Mo2Ru (Cmme)
functional: HISS
average volume per atom: 14.7 A^3/atom

CsCd2GaSe4 (I-42m)
functional: TM
average volume per atom: 28.5 A^3/atom

In3GaN4 (P-43m)
functional: hybrid DFT (HSE06)
average volume per atom: 14.4 A^3/atom

HfSSe (P3m1)
functional: rVV10
average volume per atom: 24.2 A^3/atom

KNa2AsO4 (I-42m)
functional: hybrid DFT (HSE06)
electron effective mass: 0.45 m0

InGaAs2 (P3m1)
functional: DFT (PBEsol)
remark: without LO-TO splitting
highest-frequency Γ mode without LO–TO splitting: 243 cm⁻¹

Cu3Au-type PtNi3
functional: hybrid DFT (HSE06)
magnetic moment: 0.71 μ_B/atom
measured: saturation moment per atom 0.38 μB (Cu3Au type (L1_2), ordered, annealed, ordered; extrapolated to 0 K)

tetragonal perovskite potassium niobate, -4.5% [001] uniaxial strain
functional: DFT (PBEsol)
lowest ω_opt(Γ) (< 0 if imaginary): -231.3 cm⁻¹

Pb2Sn2HgTe5 (Cm)
functional: SevenNet-l3i5 (machine-learned potential)
average volume per atom: 34.0 A^3/atom

Ba2Rh4Ge2AsP (Amm2)
functional: BLYP
calculated E_gap: 0.00 eV

YAgSSe (Cmm2)
functional: vdW-DF-cx
electron effective mass: 0.36 m0

YScAl4 (F-43m)
functional: DFT-LDA
ΔE_f: -0.56 eV per atom

Ir5Al3 (Cmmm), lattice parameters set to Pt5Al3 values
functional: DFT (r2SCAN)
density of electronic states g(E) within roughly 0.2 eV on either side of the Fermi level: 0.775 states/eV per atom

RbPN2 (Fd-3m)
functional: HSE06+BSE
index of refraction n at a wavelength of 589 nm accounting for electron-hole attraction: 2.093

CuInSiS4 (I-4), +1% (001) biaxial strain, out-of-plane dimension fixed
functional: revM06
calculated lowest direct bandgap: 4.491 eV

lithium phosphate (Li3PO4) (P-3m1)
functional: rVV10
incompressibility: 73 GPa

TiNbCN (P4mm)
functional: SOGGA
average volume per atom: 10.2 A^3/atom

Ag2ZnSnTe4 (I-42m)
functional: DFT (r2SCAN)
unit cell dimension a: 6.273 angstrom
unit-cell edge length c: 13.09 angstrom
mass per unit volume: 5.869 g cm⁻³
mean nearest-neighbour (NN) spacing: 2.718 angstrom

ZrSn2S3Se3 (P3m1), +0.5% biaxial strain parallel to (0001)
functional: rVV10
lowest ω_opt(Γ) (< 0 if imaginary): 20.20 cm⁻¹

Cu2PtAl3 (Cmmm)
functional: DFT (r2SCAN)
mass per unit volume: 8.221 g cm⁻³
mean nearest-neighbour (NN) spacing: 2.589 angstrom
unit cell dimension a: 3.566 angstrom
b: 11.92 angstrom
unit-cell edge length c: 3.831 angstrom
mean distance d_avg of the 12 nearest atoms from the Cu site: 2.675 angstrom

BaMg2Sb2 (Fddd)
functional: DFT (r2SCAN)
Debye temperature from elastic constants: 216.3 K

ZnTe (F-43m), +0.75% biaxial strain in the (111) plane
functional: DFT (PBEsol)
calculated E_gap: 1.13 eV
measured: unstrained ZnTe (F-43m): band gap 2.28 eV (298 K)

Y4NS3 (I4/mmm)
functional: r2SCAN+SOC
average volume per atom: 19.7 A^3/atom

TiNb2Ru3 (P4/mmm)
functional: DFT (PBEsol)
incompressibility: 248 GPa